Computed values

Crystal	Case	Method	Remark	¹¹⁵In C_Q [MHz]
a-In–Ga–Zn–O with cation ratio In:Ga:Zn = 2:1:2	In atom (bonded to 5 O; 3.20 Å from the defect) at interstitial H (charge -1; as H on metal; nearest metals In at 1.8 Å, In at 2.0 Å, Zn at 2.4 Å, Zn at 2.7 Å and In at 3.2 Å)	HSE06 on r2SCAN geometries	such values missed their lab check, which had only other elements; a learned potential made the glass; usually not the lowest form at this charge	-123
amorphous In-Ga-Zn oxide (In:Ga:Zn = 1:4:1)	In atom (bonded to 6 O at 2.03 to 2.41 Å), defect-free, quenched sample 4	LAK on r2SCAN geometries	such values missed their lab check, which had only other elements; a learned potential made the glass	-250